formula & system & theory & remark & reaction energy per molecule relative to the uncoated surface and gas-phase molecules (negative = favorable) [eV] \\
\hline
bare tetragonal SrTiO3(001), TiO2-ended & ordered monolayer of the carboxylic acid C11H5F17O2 (R-COOH → RCOO* + H*, R = 1H,1H,2H,2H-perfluorodecyl, H* on a surface anion), 3.3 molecules per nm², 1 per cell & r2SCAN+rVV10 on rev-vdW-DF2 geometries & not checked against measurements & -3.15 \\